Calculated properties

α-Al2O3, calcium dopant on an aluminum site, most stable geometry for each charge state / HSE06 hybrid DFT (remark: not checked against measurements) / E(+/0) - E_VBM 0.64 eV / shift per unit pressure of the (+1/0) defect level measured from the valence band edge, ET − EV -5 meV/GPa / linear pressure coefficient of E_CBM − ε(+1/0) 56 meV/GPa
zinc-blende GeSi [F-43m], Cr on Si's site / HSE06 hybrid DFT (remark: less sure for a partly filled d or f shell; this method missed its lab check) / acceptor ionization energy (0/−) 0.63 eV / E_CBM - E(0/−) 0.46 eV
γ-InSe [R3m], ruthenium at an interstitial site / G0W0@r2SCAN + r2SCAN+rVV10 relaxation energies (remark: a lower state may be missing; less sure for a partly filled d or f shell; a charge may not be stable; not converged with the cell's size; not checked against measurements) / acceptor ionization energy (0/−) 1.41 eV
monoclinic ZrO2 [P21/c], silver dopant on a zirconium site / G0W0@r2SCAN + r2SCAN relaxation energies (remark: less sure for a partly filled d or f shell; a charge may not be stable; the host's gap may be too narrow; not converged with the cell's size; not checked against measurements) / E(+/0) - E_VBM 0.85 eV
wurtzite GaN, gold dopant on a gallium site, net spin moment: 1 μB for charge -1, 0 μB for charge -2 / DD-r2SCAN / E(−/2−) - E_VBM 2.45 eV / E_CBM - E(−/2−) 1.24 eV
ZrSiO4 [I41/amd], vacancy of O, in its lowest form at each charge / HSE06 hybrid DFT (remark: not checked against measurements) / E(2+/0) - E_VBM 3.37 eV / shift per unit pressure of the (+2/0) defect level measured from the valence band edge, ET − EV -17 meV/GPa / linear pressure coefficient of E_CBM − ε(+2/0) 45 meV/GPa
Zn-for-Sn substitution in a freestanding 1T-phase SnS2 monolayer / r2SCAN+rVV10+SOC (remark: one charge is never the lowest in HSE06 (negative U); such values missed their lab check) / acceptor ionization energy (0/−) 1.42 eV / E_CBM - E(0/−) 0.53 eV / defect level ε(0/-1) with respect to the vacuum level -5.69 eV / E(−/2−) - E_VBM 1.68 eV / E_CBM - E(−/2−) 0.28 eV / defect level ε(-1/-2) with respect to the vacuum level -5.43 eV
interstitial O in amorphous In-Ga oxide (In:Ga = 3:1), at a site where it rests at charge 0 as a peroxide ion, with O bonded to Ga at 1.96 Å, In at 2.20 Å, and O bonded to Ga at 1.88 Å, In at 2.56 Å / HSE06 hybrid DFT (remark: a learned potential made the glass; not checked against measurements, and a related check on crystals missed; one site in one model) / E(0/2−) - E_VBM 1.61 eV
Zr on W's site beside O on Se's site in free-standing monolayer 2H-WSe2 / dielectric-dependent range-separated hybrid r2SCAN (remark: depends on the cell's size; such values missed their lab check) / E(+/0) - E_VBM 0.14 eV / donor ionization energy (+/0) 2.44 eV / defect level ε(+1/0) with respect to the vacuum level -5.63 eV
CuAu-type In0.5Ga0.5As, iridium dopant on a gallium site, net spin moment: 0 μB for charge +2, 1 μB for charge +1 / HSE06 hybrid DFT / E(2+/+) - E_VBM 0.04 eV / E_CBM - E(2+/+) 0.59 eV
wurtzite CdS, germanium dopant on a sulfur site / DD-RSH-CAM / E(4+/2+) - E_VBM 1.18 eV / E_CBM - E(4+/2+) 1.63 eV / acceptor ionization energy (0/−) 2.12 eV / E_CBM - E(0/−) 0.69 eV
In_Sn defect in a free-standing SnO monolayer / rev-vdW-DF2 (remark: an unsure charge correction; such values missed their lab check) / E(−/2−) - E_VBM 3.95 eV / E_CBM - E(−/2−) -0.90 eV / defect level ε(-1/-2) with respect to the vacuum level -1.63 eV
Te-site CO substitutional in a freestanding trigonal-prismatic (2H) MoTe2 monolayer / HSE06 hybrid DFT (remark: such values missed their lab check) / E(+/0) - E_VBM -0.04 eV / donor ionization energy (+/0) 1.61 eV / defect level ε(+1/0) with respect to the vacuum level -5.26 eV / acceptor ionization energy (0/−) 1.06 eV / E_CBM - E(0/−) 0.50 eV / defect level ε(0/-1) with respect to the vacuum level -4.15 eV
free-standing puckered GeSe ML with Zn at one Ge site / HSE06 hybrid DFT (remark: an unsure charge correction; such values missed their lab check) / E(2+/0) - E_VBM -0.52 eV / E_CBM - E(2+/0) 2.43 eV / defect level ε(+2/0) with respect to the vacuum level -5.63 eV
sinoite (Si2N2O), zinc dopant on a silicon site, net spin moment: 1 μB for charge -1, 0 μB for charge -2 / HSE06 hybrid DFT / E(−/2−) - E_VBM 1.91 eV / E_CBM - E(−/2−) 4.69 eV
cubic Sc2O3, hydrogen at an interstitial site complexed with a scandium vacancy defect, most stable geometry for each charge state / DD-r2SCAN (remark: not checked against measurements) / E(0/2−) - E_VBM 1.92 eV / shift per unit pressure of the (0/-2) defect level measured from the valence band edge, ET − EV 2 meV/GPa / linear pressure coefficient of E_CBM − ε(0/-2) 6 meV/GPa
molybdenum adatom on free-standing single-layer phosphorene / rev-vdW-DF2 (remark: the same atoms are lower as another defect; such values missed their lab check) / E(+/0) - E_VBM -0.43 eV / donor ionization energy (+/0) 1.21 eV / defect level ε(+1/0) with respect to the vacuum level -5.58 eV / acceptor ionization energy (0/−) 0.88 eV / E_CBM - E(0/−) -0.10 eV / defect level ε(0/-1) with respect to the vacuum level -4.27 eV
beta-Si3N4, nitrogen vacancy defect complexed with a silicon-on-nitrogen antisite, on N bonded to 3 Si at 1.73 Å on average and N bonded to 3 Si at 1.74 Å on average, magnetization 1 μB per cell at charge +1 and 0 μB per cell at charge 0, not the lowest-energy form at charge 0 / HISS (remark: this method missed its lab check) / E(+/0) - E_VBM 2.56 eV / donor ionization energy (+/0) 4.07 eV
rhombohedral ZnInGaO4 [R3m], platinum dopant on a zinc site / G0W0@r2SCAN + r2SCAN relaxation energies (remark: spin-orbit coupling matters here, and is left out; less sure for a partly filled d or f shell; the host's gap may be too narrow; a doubtful quasiparticle; not converged with the cell's size; not checked against measurements) / E(+/0) - E_VBM 2.42 eV
CaF2 [Fm-3m], Cl on F's site / G0W0@r2SCAN + r2SCAN relaxation energies (remark: the carriers may be the host's own; a charge may not be stable; the host's gap may be too narrow; not converged with the cell's size; not checked against measurements) / E(2+/+) - E_VBM 2.77 eV / E(+/0) - E_VBM 2.10 eV
tausonite (SrTiO3), hydrogen at an interstitial site / DD-RSH-CAM (remark: a lower state may be missing; this method missed its lab check) / E(+/0) - E_VBM 3.93 eV / donor ionization energy (+/0) 0.33 eV
anatase TiO2 [I41/amd], Ru on Ti's site / DD-RSH-CAM (remark: less sure for a partly filled d or f shell; a charge may not be stable) / E(4+/3+) - E_VBM 0.18 eV / E_CBM - E(4+/3+) 4.48 eV / E(3+/2+) - E_VBM 1.05 eV / E_CBM - E(3+/2+) 3.61 eV / E(2+/+) - E_VBM 1.24 eV / E_CBM - E(2+/+) 3.42 eV
4H-SiC, titanium at an interstitial site, net spin moment: 0 μB for charge +4, 1 μB for charge +3 / r2SCAN meta-GGA (remark: an unsure charge correction; one charge would lose its carrier to a band; this method missed its lab check) / E(4+/3+) - E_VBM -0.05 eV / E_CBM - E(4+/3+) 2.65 eV
orthorhombic ordered Hf0.5Zr0.5O2 [Cmmm], carbon dopant on a hafnium site / r2SCAN with HSE06 band edges + a polaron self-interaction correction (remark: the carriers may be the host's own; a charge may not be stable; the host's gap may be too narrow; the carriers probably lie mostly on the host's atoms) / E(4+/+) - E_VBM 0.74 eV / E_CBM - E(4+/+) 4.56 eV